{"compound": "Ti3Co3Ge2Si", "space_group": "P-62m", "method": "DFT (PBEsol)", "mean density of states in a window of roughly ±0.4 eV centred on EF [states/eV per atom]": 0.797, "near-EF spin polarization [%]": 1.65, "highest spin moment of any atom [μB]": 0.090}
{"compound": "TiS", "space_group": "P-6m2", "system": "O_S, substituted fraction x = 1/18", "method": "DFT (r2SCAN)", "mean density of states in a window of roughly ±0.4 eV centred on EF [states/eV per atom]": 0.266}
{"compound": "HfZrCS", "space_group": "P-6m2", "system": "N_C, substituted fraction x = 1/8", "method": "vdW-DF-cx", "mean density of states in a window of roughly ±0.4 eV centred on EF [states/eV per atom]": 0.245}
{"compound": "Ni2In3", "space_group": "P-3m1", "system": "Y substituting for In (6-fold site), 5.56% Y", "method": "hybrid DFT (HSE06)", "mean density of states in a window of roughly ±0.4 eV centred on EF [states/eV per atom]": 0.270}
{"compound": "TaNb2MoC2", "space_group": "P3m1", "method": "DFT-LDA", "mean density of states in a window of roughly ±0.4 eV centred on EF [states/eV per atom]": 0.396}
{"compound": "Nb5Ga2Sb", "space_group": "I4/mcm", "system": "neutral Nb_Sb, cell size N_atoms = 32", "method": "DFT (PBEsol)", "mean density of states in a window of roughly ±0.4 eV centred on EF [states/eV per atom]": 0.527}
{"compound": "SrAu4CuGa2", "space_group": "R-3m", "system": "Li substituting for Cu, 1 in 4", "method": "SOGGA", "mean density of states in a window of roughly ±0.4 eV centred on EF [states/eV per atom]": 0.352}
{"compound": "RhZn2Ga", "space_group": "P63/mmc", "method": "DFT (r2SCAN)", "mean density of states in a window of roughly ±0.4 eV centred on EF [states/eV per atom]": 0.432}